Calculated properties

α-cristobalite SiO2(101) with 4.9 OCH3 per nm², recoil ejection of O from the surface, kick along the outward normal to the O atom, which has 2 O-Si bonds to the surface and lies 3.31 Å below the highest atom, 1.63 nm² cell at 0 K, one trajectory after a recoil of 12.02 eV by r²SCAN molecular dynamics => magnetization integrated over the atomic spheres of the O at 75.94 fs 1.53 μB, magnetization integrated over the atomic spheres of the O at 96.94 fs 1.55 μB, magnetization integrated over the atomic spheres of the O at 119.44 fs 1.56 μB, magnetization integrated over the atomic spheres of the O at 140.44 fs 1.56 μB
hydroxylated anatase TiO2(001), with 4.7 terminal OH per nm², recoil ejection of O from the surface, kick along the outward normal to the O atom, which has 2 O-Ti bonds to the surface and lies 1.62 Å below the highest atom, 1.28 nm² cell at 0 K, one trajectory after a recoil of 10.4 eV by r²SCAN molecular dynamics => magnetization integrated over the atomic spheres of the O at 4.92 fs 0.00 μB, magnetization integrated over the atomic spheres of the O at 10.56 fs 0.00 μB, magnetization integrated over the atomic spheres of the O at 16.55 fs 0.74 μB, magnetization integrated over the atomic spheres of the O at 25.43 fs 0.92 μB, magnetization integrated over the atomic spheres of the O at 37.43 fs 1.23 μB, magnetization integrated over the atomic spheres of the O at 52.43 fs 1.32 μB
monoclinic HfO₂(001) after amination, with bridging NH₂ (3.8 per nm²) and bridging OH (3.8 per nm²), recoil ejection of O from the surface, O sitting 1.25 Å below the top atom, 2-fold coordinated to substrate Hf, one run after a 11.03 eV kick straight out along the normal, lateral cell area 1.06 nm², 0 K by r²SCAN molecular dynamics => magnetization integrated over the atomic spheres of the O at 55.24 fs 1.08 μB, magnetization integrated over the atomic spheres of the O at 67.24 fs 1.17 μB